Computed values

At the PET-OMat-S (machine-learned potential) level, rhombohedral Ga2Al2Ca2Ba [R-3m, #166] (remark: without LO-TO splitting) shows an ω_max(Γ) of 273 cm⁻¹.